Computed values

Formula	Space group	System	Functional	Remark	Vacuum work function [eV]
Ag$_{4}$Cu	-	(0001)-oriented film, ~11 Å thick ({111} of the parent cubic lattice), outermost Ag replaced by Li	DFT (PBEsol)	-	3.70
UPt (001)	Cmcm, orthorhombic	4.0 Å thick film	DFT (PBEsol)	-	3.85
Mo$_{2}$N$_{3}$ (010)	Cm, monoclinic	12.8 Å thick film	DFT (r2SCAN)	-	4.12
Mo$_{2}$S$_{3}$Te	Pmc2$_{1}$, orthorhombic	2D sheet, number of layers: 3	rVV10	doubtful	5.98
Ba$_{8}$Sr$_{6}$Ir (0001)	R$\bar{3}$, rhombohedral	14.1 Å thick film	DFT (r2SCAN)	-	2.44
PtPd2Te6	-	(11-20) film, about 10 Å thick ({10-10} on the underlying hexagonal axes)	vdW-DF3-opt2	-	5.08
Sr3MgIn	Cmcm	(010) surface, 11.0 Å film	r²SCAN+SOC	-	2.53
BaCaAs$_{2}$ (11$\bar{2}$0)	P$\bar{6}$m2, hexagonal	7.1 Å thick film	DFT (r2SCAN)	doubtful: the cells may differ in a second way, such as a distortion that only some of them made, so their differences needn't come from the stated change	2.68
ZrTaSi (100)	P4/nmm, tetragonal	7.6 Å thick film	vdW-DF3-opt2	-	4.26
UIrSi$_{3}$ (100)	I4mm, tetragonal	8.2 Å thick film	DFT (PBEsol)	-	4.23
RaRhF$_{6}$ (11$\bar{2}$0)	R$\bar{3}$m, rhombohedral	7.6 Å thick film	DFT (PBEsol)	-	6.88
HfZr$_{2}$MoC$_{4}$ (11$\bar{2}$0)	R3m, rhombohedral	8.1 Å thick film	DFT (r2SCAN)	-	3.43
HfZr5In4	P4/mmm	(110) surface, 4.4 Å film	HISS	-	4.03
VTc	Pm-3m	(110) surface, 6.3 Å film	HSE12s	-	4.80
ZrTiAs	-	(100)-oriented film, around 8 angstroms thick, outermost titanium swapped out for tantalum	DFT (r2SCAN)	-	3.88
CaPdGe (010)	P2$_{1}$/c, monoclinic	11.4 Å thick film	DFT (r2SCAN)	-	3.54
TiVC	I-42d	(110) surface, 4.8 Å film	WC	doubtful: the cells may be in different spin or electronic states, so their differences needn't come from the stated change	2.31
FeIr$_{2}$Rh (100)	I$\bar{4}$m2, tetragonal	3.8 Å thick film	optB88-vdW	-	4.63
ZrRhAs (110)	F$\bar{4}$3m, cubic	6.4 Å thick film	DFT (r2SCAN)	-	3.85
V$_{3}$CrSe$_{8}$	R$\bar{3}$m, rhombohedral	2D sheet, 1-layer-thick film	HSE03	doubtful	5.73
Ba2SrTaO6	C2/m	(010) surface, 12.1 Å film	HISS	-	6.34
Sc4Rh2Ga	R-3m	(0001) surface, 7.3 Å film	hybrid DFT (HSE06)	-	2.87
HfV6Ge6	P6/mmm	(10-11) surface, 3.9 Å film	DFT (PBEsol)	-	4.56
Ag$_{2}$Zn$_{2}$Sn (100)	P4/mbm, tetragonal	11.8 Å thick film	hybrid DFT (HSE06)	-	4.21